DFT results

Al9Nb2Ti (space group Fmmm, no. 69), at 7.5 gigapascals by r2SCAN+SOC => mean density of states in a window of roughly ±0.4 eV centred on E_F 0.257 states/eV per atom
Sr8N4Se (space group F-43m, no. 216) by WC => calculated energy band gap 0.6 eV
cadmium diarsenide (CdAs2) (space group I4122, no. 98), uniaxial strain ε = -2.25% along [110] by HSE => atomic volume 25 Å³ per atom
Bi2TlIn (space group I-42d, no. 122) by HSE => formation energy per atom 0.0 eV/atom
IrNaF6 (space group R-3m, no. 166) by r²SCAN => net magnetic moment μ 0.2 Bohr magnetons per atom
ordered Sc0.5Al0.5N (space group P3m1, no. 156) by PET-MAD-S 1.6 (machine-learned potential) => atomic volume 12 Å³ per atom
CdLiCsTe2 (space group I-4m2, no. 119) by r²SCAN => atomic volume 34 Å³ per atom
AlGaAsN (space group Pmc21, no. 26) by PET-OMAD-S (machine-learned potential) => elastic Debye temperature θ_D 457.0 K